DFT results

HSE06 on r2SCAN geometries run on R3m InGaZnO₄ with 25% of the In atoms replaced by Sb (3.1×10²¹ cm⁻³), Ga/Zn layer-ordered crystal, periodic neutral dopants, pristine r2SCAN cell, no SOC (remark: not checked against measurements) finished: computed EC − EV of the undoped host = 2.996 eV, computed bandgap from the top of the filled bands to the bottom of the empty bands in the doped cell, on the sampled k-mesh = 1.661 eV
HSE06 on r2SCAN geometries run on monoclinic β polymorph of Ga₂O₃ (C2/m) with Ga-site Ti doping (site fraction 4.17%, dopant density 1.6×10²¹/cm³), charge-neutral periodic doping, site bonded to 6 oxygen atoms, cell fixed to the undoped r2SCAN lattice, dopant site symmetry m, no spin-orbit interaction (remark: not checked against measurements) finished: computed EC − EV of the undoped host = 4.149 eV
HSE06 on r2SCAN+rVV10 geometries run on 2H-WS2 (P63/mmc) with N on 2.08% of the S sites (7.7×10²⁰ cm⁻³), bulk layered crystal, periodic array of neutral dopants, at the undoped r2SCAN+rVV10 lattice, no spin-orbit coupling (remark: not checked against measurements) finished: computed EC − EV of the undoped host = 1.576 eV
HSE06 on r2SCAN geometries run on SnO2 (P42/mnm) with Cl on 1.56% of the O sites (8.6×10²⁰ cm⁻³), periodic array of neutral dopants, at the undoped r2SCAN lattice, site symmetry mm2, no spin-orbit coupling (remark: not checked against measurements) finished: computed EC − EV of the undoped host = 2.827 eV
LAK on r2SCAN geometries run on SiGe (F-43m) with Sb replacing 0.926% of the Si atoms (2.2×10²⁰ cm⁻³), ordered alloy supercell, periodic charge-neutral doping, pristine r2SCAN lattice constants, SOC not included (remark: not checked against measurements) finished: computed EC − EV of the undoped host = 1.112 eV
r2SCAN run on β-Ga2O3 (C2/m) with Hf on 4.17% of the Ga sites (1.6×10²¹ cm⁻³), periodic array of neutral dopants, site beside 6 O, at the undoped r2SCAN lattice, site symmetry m, no spin-orbit coupling (remark: not checked against measurements) finished: computed EC − EV of the undoped host = 2.964 eV
HSE06 on r2SCAN geometries run on heavily aluminum-doped 3C-SiC (F-43m, doping concentration 1.8×10²¹ cm⁻³, 3.7% C-site substitution), neutral dopants on a regular lattice, r2SCAN cell of the dopant-free crystal, SOC off (remark: not checked against measurements) finished: computed EC − EV of the undoped host = 2.224 eV
TASK on r2SCAN geometries run on Mo-doped In₂O₃ (Ia-3, 6.25% of In sites substituted, 1.9×10²¹ cm⁻³), periodic supercell, dopant charge state q = 0, site next to 6 O, undoped r2SCAN cell parameters, site point group -3, SOC not included (remark: not checked against measurements) finished: computed EC − EV of the undoped host = 2.665 eV